According to DFT-r2SCAN, Ta2Cu in I4/mcm has a mean Ta Bader volume of 16.6 Å³ and a mean Cu Bader volume of 14.3 Å³.
At the DFT-r2SCAN level, HgCrIrO₆ in C2, no. 5 shows a mean Hg Bader volume of 17.9 Å³, a mean Cr Bader volume of 6.8 Å³, a mean Ir Bader volume of 10.9 Å³ and a mean O Bader volume of 12.2 Å³.
At the DFT-r2SCAN level, alpha-Cu(NO₃)₂ shows a mean Cu Bader volume of 10.2 Å³, a mean N Bader volume of 5.9 Å³ and a mean O Bader volume of 14.5 Å³.
According to r2SCAN+rVV10, C₁₆H₁₁Cl₂NOS in P1̄, no. 2 has a mean C Bader volume of 10.1 Å³, a mean H Bader volume of 6.0 Å³, a mean O Bader volume of 17.8 Å³, a mean N Bader volume of 13.7 Å³, a mean S Bader volume of 25.7 Å³ and a mean Cl Bader volume of 29.7 Å³.
At the DFT-r2SCAN level, LaPdGaN in P4/nmm shows a mean La Bader volume of 20.8 Å³, a mean Pd Bader volume of 19.6 Å³, a mean Ga Bader volume of 13.9 Å³ and a mean N Bader volume of 15.9 Å³.
According to r2SCAN+rVV10, KCuSe in Cmcm has a mean K Bader volume of 22.9 Å³, a mean Cu Bader volume of 20.5 Å³ and a mean Se Bader volume of 43.0 Å³.
At the r2SCAN+rVV10 level, C₁₁H₂₁N₂O₅P in P2₁, no. 4 shows a mean C Bader volume of 8.2 Å³, a mean H Bader volume of 6.2 Å³, a mean P Bader volume of 3.5 Å³, a mean O Bader volume of 15.8 Å³ and a mean N Bader volume of 13.5 Å³.
At the DFT-r2SCAN level, Fe2GeS4 in Pnma shows a mean Fe Bader volume of 11.1 Å³, a mean Ge Bader volume of 13.0 Å³ and a mean S Bader volume of 23.9 Å³.
According to DFT-r2SCAN, Dy₃CuGeSe₇ in P6₃, no. 173 has a mean Dy Bader volume of 16.7 Å³, a mean Cu Bader volume of 14.4 Å³, a mean Ge Bader volume of 14.3 Å³ and a mean Se Bader volume of 28.7 Å³.
According to DFT-r2SCAN, SrMg12 in I4/mmm has a mean Sr Bader volume of 23.2 Å³ and a mean Mg Bader volume of 19.2 Å³.
According to DFT-r2SCAN, Cs₂Sb₄O₇ in P1̄, no. 2 has a mean Cs Bader volume of 38.3 Å³, a mean Sb Bader volume of 23.3 Å³ and a mean O Bader volume of 16.7 Å³.
According to r2SCAN+U, K₂Sr₃Mn₂(P₂O₇)₃ in P2₁, no. 4 has a mean K Bader volume of 20.9 Å³, a mean Sr Bader volume of 16.8 Å³, a mean Mn Bader volume of 11.8 Å³, a mean P Bader volume of 2.8 Å³ and a mean O Bader volume of 16.3 Å³.
At the r2SCAN+rVV10 level, Ca₃SnI₈ in R3̄m, no. 166 shows a mean Ca Bader volume of 14.6 Å³, a mean Sn Bader volume of 24.9 Å³ and a mean I Bader volume of 51.7 Å³.
According to r2SCAN+rVV10, Bi2TeSeI2 in Pm has a mean Bi Bader volume of 25.7 Å³, a mean Te Bader volume of 43.5 Å³, a mean Se Bader volume of 37.1 Å³ and a mean I Bader volume of 45.9 Å³.
At the DFT-r2SCAN level, Fe₄Al₃ in I4/mmm, no. 139 shows a mean Fe Bader volume of 15.1 Å³ and a mean Al Bader volume of 9.6 Å³.
At the DFT-r2SCAN level, Y₂HfZrP₄ in P2/m, no. 10 shows a mean Y Bader volume of 14.6 Å³, a mean Hf Bader volume of 13.6 Å³, a mean Zr Bader volume of 13.8 Å³ and a mean P Bader volume of 26.3 Å³.
According to DFT-r2SCAN, TaV₂Sb in P4₂/mmc, no. 131 has a mean Ta Bader volume of 16.4 Å³, a mean V Bader volume of 12.8 Å³ and a mean Sb Bader volume of 22.7 Å³.
According to DFT-r2SCAN, V₆RuRh₅ in P2/m, no. 10 has a mean V Bader volume of 9.7 Å³, a mean Ru Bader volume of 17.1 Å³ and a mean Rh Bader volume of 17.3 Å³.
According to r2SCAN+rVV10, C2H5N5 in P21/c has a mean C Bader volume of 6.5 Å³, a mean H Bader volume of 3.5 Å³ and a mean N Bader volume of 13.8 Å³.
According to r2SCAN+rVV10, KAgCeBr₆ in P3̄1c, no. 163 has a mean K Bader volume of 21.7 Å³, a mean Ag Bader volume of 19.8 Å³, a mean Ce Bader volume of 18.9 Å³ and a mean Br Bader volume of 40.9 Å³.
At the DFT-r2SCAN level, Ti₄Cu₂N in Fd3̄m, no. 227 shows a mean Ti Bader volume of 11.2 Å³, a mean Cu Bader volume of 18.1 Å³ and a mean N Bader volume of 11.8 Å³.
According to r2SCAN+U, Mn₃V₂Si₃O₁₂ in P1̄, no. 2 has a mean Mn Bader volume of 10.1 Å³, a mean V Bader volume of 7.7 Å³, a mean Si Bader volume of 2.8 Å³ and a mean O Bader volume of 12.8 Å³.
At the r2SCAN+rVV10 level, CsLaPo₂ in R3̄m, no. 166 shows a mean Cs Bader volume of 42.0 Å³, a mean La Bader volume of 25.1 Å³ and a mean Po Bader volume of 56.9 Å³.
At the DFT-r2SCAN level, YCoNi₂ in R3̄m, no. 166 shows a mean Y Bader volume of 14.4 Å³, a mean Co Bader volume of 13.8 Å³ and a mean Ni Bader volume of 14.6 Å³.
According to DFT-r2SCAN, Ag7Au5 in C2/m has a mean Ag Bader volume of 16.3 Å³ and a mean Au Bader volume of 19.3 Å³.
At the DFT-r2SCAN level, Zr₃FeAl₃Sn₂ in P6̄2m, no. 189 shows a mean Zr Bader volume of 16.3 Å³, a mean Fe Bader volume of 24.2 Å³, a mean Al Bader volume of 11.7 Å³ and a mean Sn Bader volume of 31.6 Å³.
According to DFT-r2SCAN, SrSO₃ in P2₁/m, no. 11 has a mean Sr Bader volume of 16.6 Å³, a mean S Bader volume of 10.1 Å³ and a mean O Bader volume of 14.7 Å³.
At the r2SCAN+rVV10 level, K2AgSnBr6 in I4/m shows a mean K Bader volume of 24.5 Å³, a mean Ag Bader volume of 18.5 Å³, a mean Sn Bader volume of 18.5 Å³ and a mean Br Bader volume of 38.6 Å³.
According to r2SCAN+rVV10, NaBi₂US₆ in R3, no. 146 has a mean Na Bader volume of 9.1 Å³, a mean Bi Bader volume of 22.7 Å³, a mean U Bader volume of 18.5 Å³ and a mean S Bader volume of 31.1 Å³.
At the r2SCAN+rVV10 level, BiSn₄TeSe₂ in P2/m, no. 10 shows a mean Bi Bader volume of 34.6 Å³, a mean Sn Bader volume of 24.9 Å³, a mean Te Bader volume of 36.1 Å³ and a mean Se Bader volume of 29.8 Å³.
At the DFT-r2SCAN level, BiScO4 in Cmmm shows a mean Bi Bader volume of 12.6 Å³, a mean Sc Bader volume of 8.5 Å³ and a mean O Bader volume of 14.0 Å³.
At the DFT-r2SCAN level, Mg₆MnS₈ in Fm3̄m, no. 225 shows a mean Mg Bader volume of 5.6 Å³, a mean Mn Bader volume of 9.3 Å³ and a mean S Bader volume of 28.9 Å³.